With DFT-HSE06, we obtain for Cd$_{6}$S$_{5}$O (R3) a calculated energy band gap of 1.66 eV.

Calculations on an iron dopant on a rhodium site in Co$_{2}$RhNb (P4/mmm) (substituted fraction x = 1/8) with r2SCAN+rVV10 yield an energy of substitution of -0.18 eV.